First-principles data

crystal  symmetry  case  method  change in total magnetic moment of the cell on adding one Mg atom [μ_B]
Hf3ZnN  Cmcm  interstitial Mg  r²SCAN  0.00
In2Al4O9  P-3c1  interstitial Mg (Mg_i)  r²SCAN  0.00
Ba2Fe6O11  Pnnm  interstitial Mg (Mg_i)  r2SCAN+U  0.00
HgCd4Te5  R3m  interstitial Mg (Mg_i)  r2SCAN+rVV10  0.00
CoNi2  Immm  interstitial Mg (Mg_i)  r²SCAN  -0.32
Fe15Ir  Pm-3m  interstitial Mg  r²SCAN  0.20